Simulation summary

| Formula | Symmetry | Method | Result |
|---|---|---|---|
| Gd2IrPb | P4/mmm | r2SCAN | nearest-neighbour bond length d(Gd–Ir) 2.98 angstrom; distance between nearest lead atoms 3.43 angstrom |
| orthorhombic Al9Ti2Y3 | Immm, no. 71 | r2SCAN | mean Bader basin volume V_Bader of Y 16.9 Å³; mean Bader basin volume V_Bader of Ti 14.0 Å³; mean Bader basin volume V_Bader of Al 21.9 Å³ |
| hexagonal NbMg2B6 | P6/mmm, no. 191 | r2SCAN | intraband plasma frequency 4.27 eV; RMS Fermi velocity 6.64 ×10⁵ m/s; product of electrical resistivity ρ and carrier mean free path λ 18.7 ×10⁻¹⁶ Ω m²; ωp,min 1.95 eV; largest principal value of ωp 6.86 eV; resistivity × MFP along the best axis 7.55 ×10⁻¹⁶ Ω m² |
| orthorhombic V2GaS4 | Imm2, no. 44 | r2SCAN | Ga 4s PDOS per atom integrated over occupied states 1.7; band center ε_4s − EF of occupied Ga states -4.29 eV; Ga 4p PDOS per atom integrated over occupied states 1.1; V 3d PDOS per atom integrated over occupied states 3.9; band center ε_3d − EF of occupied V states -2.58 eV; S 3p PDOS per atom integrated over occupied states 4.5 |
| tetragonal In5PtBa | P4/mmm, no. 123 | r2SCAN | Fermi-level density of states g(EF) in the presence of SOC 0.34 per eV per atom |
| monoclinic Na2ScCO7P | P2_1/m, no. 11 | r2SCAN | mean Bader basin volume V_Bader of Na 8.8 Å³; mean Bader basin volume V_Bader of Sc 8.6 Å³; mean Bader basin volume V_Bader of C 3.4 Å³; mean Bader basin volume V_Bader of P 2.8 Å³; mean Bader basin volume V_Bader of O 17.0 Å³ |
| Ni4Rh4Pt | I4/mmm | r2SCAN | Fermi-level density of states g(EF) in the presence of SOC 0.84 per eV per atom; cohesive energy with SOC 4.94 eV atom⁻¹ |
| orthorhombic Ga3IrLa4 | Pmm2, no. 25 | r2SCAN | La 5d PDOS per atom integrated over occupied states 2.1; band center ε_5d − EF of occupied La states -1.71 eV; La 4f PDOS per atom integrated over occupied states 0.1; band center ε_4f − EF of occupied La states -1.32 eV; Ir 5d PDOS per atom integrated over occupied states 8.0; band center ε_5d − EF of occupied Ir states -2.48 eV |
| tetragonal InAu2AgBa | I-4m2, no. 119 | r2SCAN | intraband plasma frequency 4.89 eV; RMS Fermi velocity 8.21 ×10⁵ m/s; product of electrical resistivity ρ and carrier mean free path λ 17.3 ×10⁻¹⁶ Ω m²; ωp,min 4.33 eV; largest principal value of ωp 5.15 eV; resistivity × MFP along the best axis 15.6 ×10⁻¹⁶ Ω m² |
| tetragonal Ir2CoZr | P4/mmm, no. 123 | r2SCAN | Co spin moment magnitude (with SOC) 1.73 μ_B |
| orthorhombic Al9Ag2Ba3 | Immm, no. 71 | r2SCAN | G-modulus 35.1 GPa; modulus of elasticity 85.8 GPa; Poisson's ratio ν 0.22; crystallographic density Dx 4.38 g/cm³; modulus of hydrostatic compression 51.0 GPa; universal anisotropy index A^U 0.78 |
| tetragonal ZnIrNiFe | I-4m2, no. 119 | r2SCAN | real part of the dielectric function at 633 nm 4.4; imaginary dielectric function ε2(633 nm) 28 |
| monoclinic NpAgTl2Cl8 | P2/m, no. 10 | r2SCAN+rVV10 | theoretical bandgap 0.00 eV |
| hexagonal AgBaAs | P-6m2, no. 187 | r2SCAN with spin–orbit coupling | r²SCAN energy gap with spin-orbit interaction 0.18 eV |
| tetragonal AlGa2Y5 | I4/mcm, no. 140 | r2SCAN | magnetic moment per atom 0.11 μ_B/atom |
| tetragonal Rh5MoV4 | P4/mmm, no. 123 | r2SCAN | nearest-neighbour bond length d(V–Rh) 2.64 angstrom; distance between nearest molybdenum atoms 2.73 angstrom |
| tetragonal AuAg2SiSe4 | I-42m, no. 121 | r2SCAN+rVV10 | mean Bader basin volume V_Bader of Ag 22.5 Å³; mean Bader basin volume V_Bader of Au 26.5 Å³; mean Bader basin volume V_Bader of Si 8.9 Å³; mean Bader basin volume V_Bader of Se 28.7 Å³ |
| orthorhombic RhMnV6 | Amm2, no. 38 | r2SCAN | Vzz at the Mn nucleus -2.30 ×10²¹ V/m²; EFG asymmetry parameter η at the Mn site 0.11; magnitude of the Mn quadrupole coupling constant 18.4 MHz; highest zero-field quadrupole resonance frequency of the Mn nuclei 5.50 MHz; Vzz at the Rh nucleus 1.44 ×10²¹ V/m²; EFG asymmetry parameter η at the Rh site 0.88 |
| CsPbScCl6 | P312 | r2SCAN+rVV10 | magnitude of the Cl quadrupole coupling constant 10.1 MHz; highest zero-field quadrupole resonance frequency of the Cl nuclei 5.35 MHz |
| trigonal LaBaNaCl6 | P-31c, no. 163 | r2SCAN+rVV10 | hull distance 106 meV atom⁻¹; cohesive energy Ec 4.38 eV atom⁻¹; crystallographic density Dx 2.94 g/cm³ |
| tetragonal Ir2CoTi3 | P4/mmm, no. 123 | r2SCAN | Ti spin moment magnitude (with SOC) 0.15 μ_B; Co spin moment magnitude (with SOC) 1.52 μ_B; spin contribution to the total magnetic moment with SOC 0.71 μB per formula unit |
| monoclinic C16H14N2O6S2 | P2_1/c, no. 14 | r2SCAN+rVV10 | N 2p PDOS per atom integrated over occupied states 3.9; normalized first moment of the occupied N 2p projected density of states about the VBM -5.14 eV; S 3p PDOS per atom integrated over occupied states 1.6; normalized first moment of the occupied S 3p projected density of states about the VBM -7.12 eV |
| monoclinic La3Fe4CmO12 | Pm, no. 6 | HSE06 | largest absolute local magnetic moment on Cm (within atomic spheres) 6.44 μ_B; largest sphere-integrated Fe moment magnitude 3.98 μ_B |
| cubic HgSc3O | Pm-3m, no. 221 | r2SCAN | C_abs/V of a small sphere in water (400–700 nm) 20 μm²/μm³; C_abs/V of a small sphere in water (700–1350 nm) 3.3 μm²/μm³ |